Simulation summary

Crystal	Symmetry	Case	Theory	Remark	Result
cassiterite (SnO$_2$)	-	Ag in an interstitial position, most stable configuration on the diffusion path	r2SCAN	not checked against measurements	Ω$_{rel}$ for q = +2 with E$_F$ at the valence-band maximum 14.5 Å3; relaxation volume in charge state +2 with the Fermi level at the conduction band minimum 31.7 Å3
periclase (MgO)	-	substitutional Sc impurity at the Mg site next to a substitutional Sc impurity at the Mg site, ground-state structure at each charge state q	HSE06	the pair may not be bound; not checked against measurements	Ω$_{rel}$ for q = +2 with E$_F$ at the valence-band maximum 10.5 Å3; relaxation volume in charge state +2 with the Fermi level at the conduction band minimum 31.2 Å3; min. slope of formation energy vs. (001) biaxial tensile strain across orientational variants of the defect, q = +2, E$_F$ = VBM -151 meV/%; maximum dE_f/dε over defect orientations for biaxial tensile strain in the (001) plane, q = +2, E$_F$ at the VBM -148 meV/%; strain derivative of the defect formation energy for uniaxial stress along [110] (tensile strain positive), charge state +2, E$_F$ at the VBM, minimum over defect orientations -75 meV/%; maximum strain derivative of the defect formation energy over orientations, uniaxial tension along [110], charge state +2, Fermi level at the VBM -69 meV/%
cubic diamond (C)	-	substitutional Be next to substitutional N, ground-state structure at each charge state q	DD-r²SCAN	-	relaxation volume in charge state 0 3.2 Å3; min. slope of formation energy vs. (001) biaxial tensile strain across orientational variants of the defect, charge 0 -213 meV/%; upper bound over defect orientations of the formation energy change per unit tensile biaxial strain in the (001) plane, defect charge 0 -149 meV/%; strain derivative of the defect formation energy for uniaxial stress along [110] (tensile strain positive), charge state 0, minimum over defect orientations -120 meV/%; strain sensitivity of the defect formation energy under [110] uniaxial tensile stress, signed maximum over orientations (q = 0) -49 meV/%
zinc-blende InP	F-43m	N on P's site next to P on In's site, in its lowest form at each charge	HSE06	the pair may not be bound	Ω$_{rel}$ for q = +2 with E$_F$ at the valence-band maximum -28.0 Å3; relaxation volume in charge state +2 with the Fermi level at the conduction band minimum 0.4 Å3; min. slope of formation energy vs. (001) biaxial tensile strain across orientational variants of the defect, q = +2, E$_F$ = VBM 67 meV/%; maximum dE_f/dε over defect orientations for biaxial tensile strain in the (001) plane, q = +2, E$_F$ at the VBM 135 meV/%; strain derivative of the defect formation energy for uniaxial stress along [110] (tensile strain positive), charge state +2, E$_F$ at the VBM, minimum over defect orientations 0 meV/%; maximum strain derivative of the defect formation energy over orientations, uniaxial tension along [110], charge state +2, Fermi level at the VBM 90 meV/%